Calculated properties

NV⁻ center in 3C-SiC with C at a back site under (−1.1, −2, −2)% strain / r2SCAN energies of spin-polarised determinants / ΔEST (singlet minus triplet) 0.12 eV